DFT results

formula, case, theory, smallest-magnitude principal value of the ¹³C hyperfine tensor [MHz], principal ¹³C hyperfine coupling constant of intermediate magnitude [MHz], A(¹³C) principal value (largest in magnitude) [MHz], core spin-polarisation contribution to the ¹³C Fermi contact term [MHz]
4H-carborundum, "interstitial carbon complexed with a hydrogen interstitial (C_i–H_i), 4H polytype, charge 0, spin 1/2, about Cs symmetry, nucleus: C with 1 C at 1.40 Å and 2 Si at 1.77 to 1.78 Å, part of the defect and with the most spin", HSE, -9.20, -10.1, 156, -63.6
diamond (carbon), "substitutional copper dopant (Cu_C), charge -2, spin 1/2, about Cs symmetry, nucleus: C with 4 C at 1.52 to 1.55 Å, 3.88 Å from the atom with the most spin", HSE, 7.38, 7.53, 10.4, -0.68